crystal & case & method & remark & result \\
\hline
SiO$_2$(001) (I-42d)/GdVO$_4$(110) stack & - & r2SCAN+rVV10 with HSE06 band edges & 4f levels left out & valence band discontinuity ΔE$_v$ (positive if higher in SiO$_2$) 0.02 eV; conduction band discontinuity ΔE$_c$ (positive if higher in SiO$_2$) 3.39 eV \\
Mo substituting for Ti at the TiSi(010)/Si(110) interface & 2D concentration of 0.8×10¹⁴ atoms per cm² & r2SCAN & the contact is strongly strained; an idealized interface; this method failed its lab check & energy of segregation to the interface from within TiSi -0.27 eV \\
Cu(111) bonded to Bi$_2$O$_3$(010) & - & r2SCAN+rVV10 & this method failed a lab check: a work of adhesion's change between two substrates & work of separation 0.73 J/m^2; effective work of adhesion min(W$_{sep}$, 2γ_metal) 0.73 J/m^2; Young contact angle θ$_Y$ 127 degrees \\
Pbcn V2C(111) on P41212 Ti5Si4(001) & - & r2SCAN+rVV10 & - & work of separation 4.43 J/m^2; shortest nearest-neighbor distance across the interface 1.93 Å; contact potential -0.60 eV \\